With rev-vdW-DF2, we obtain for AlH(CH3)2 adsorbed on Al/Sc-terminated Al3Sc(111) precovered with 2.5 (MeCp) per nm² (supercell area of 2.03 nm²) (remark: the surface itself rearranges; the layer rearranges into a higher form than its reference, and a lower one may exist; may include a further rebuilding of the surface) a d(Al_ads–Sc_surf), shortest of 2.96 angstrom, a shortest aluminum-aluminum bond from adsorbate to surface of 3.00 angstrom, a d(H_ads–Sc_surf), shortest of 2.00 angstrom, a longest intra-adsorbate Al-C bond length of 2.01 angstrom and an Al-H bond length of the adsorbed species of 1.69 angstrom.